Cd₂PbRb₂Se₄ (C2/m, no. 12) by mBJ => absorption edge at α = 10 μm⁻¹ 3.257 eV, reflectivity at 589 nm 18.73 %, index of refraction n for 589 nm light 2.526, k at 589 nm 0.000, index of refraction n for 193 nm light 1.926, k at 193 nm 1.421
Al₂LiB₆ (P6/mmm, no. 191) by HSE06 hybrid DFT => lowest optical phonon frequency at Γ (imaginary shown as negative) 267.3 cm⁻¹
Al₂SiSe (I-42d, no. 122), at a pressure of 4 GPa by HSE06 hybrid DFT => calculated E_gap 1.7 eV
CsZnIrCl6 (P312) by SevenNet-l3i5+D3(BJ) (machine-learned potential) => lowest optical phonon frequency at Γ (imaginary shown as negative) 37.43 cm⁻¹